Computed values

r2SCAN meta-GGA run on InCd2KSe4 [#121], +1% biaxial strain in the (001) plane finished: ε_⊥ (normal to the (001) plane) = -2.912 %
r2SCAN meta-GGA run on K3F2Br [#71], +1.5% uniaxial strain along [100] finished: unit-cell parameter a = 4.375 Å, b = 5.223 Å, c-axis length = 13.33 Å, density = 2.564 g cm⁻³, average nearest-neighbour interatomic distance = 2.704 Å, minimum distance from Br to its nearest neighbors = 3.407 Å
PET-OMAD-S (machine-learned potential) run on Ti2CuSb2P [#8] (remark: doubtful: it relaxed to a cell whose proportions differ from the given one's by over 8%) finished: Hill-averaged shear modulus G_H = 41.57 GPa, E_Hill = 109.6 GPa, max. Γ phonon freq. (computed cell) = 351.8 cm-1, alloy formation enthalpy from the P-4m2 parent compounds CuTi2Sb3 and CuTi2P3 = 87.54 meV per atom, ν_VRH = 0.318, longitudinal sound speed in the polycrystalline material = 4.810 km/s
r2SCAN meta-GGA run on Pd2ScYMg [#119] finished: lowest zone-centre optic mode frequency (negative when imaginary) = 76.12 cm-1
HISS+SOC run on ZnCu3Sc2 [#164] finished: cell volume per atom = 15.9 A^3/atom
DFT (PBEsol) run on C54-titanium disilicide (remark: without LO-TO splitting) finished: maximum zone-center phonon frequency (no LO-TO splitting) = 441 cm-1
PET-OMat-S (machine-learned potential) run on Zr3HfN4Se2 [#8] finished: Hill-averaged shear modulus G_H = 81.29 GPa, E_Hill = 204.9 GPa, max. Γ phonon freq. (computed cell) = 649.8 cm-1, alloy formation enthalpy from the P-3m1 parent compounds Hf2N2Se and Zr2N2Se = 0.300 meV per atom, ν_VRH = 0.261, longitudinal sound speed in the polycrystalline material = 5.910 km/s
r2SCAN meta-GGA run on CdScCsF6 [#149] (remark: without LO-TO splitting) finished: maximum zone-center phonon frequency (no LO-TO splitting) = 481 cm-1
WC run on In3AgAs2Se2 [#115] finished: E_form = -0.28 eV atom⁻¹
TPSSh run on TlRbS2 [#187] finished: theoretical band-gap energy = 2.14 eV
r²SCAN+SOC run on Mn3Ru [Pm-3m] (remark: doubtful: a missing or small moment may come from starting with too little spin, or none) finished: electronic DOS in a window of about ±0.2 eV centered on the Fermi energy = 1.468 states/eV per atom
PET-OMat-S (machine-learned potential) run on AlGa2PSb2 [#156], -1% biaxial strain in the (10-10) plane finished: cell volume per atom = 26.7 A^3/atom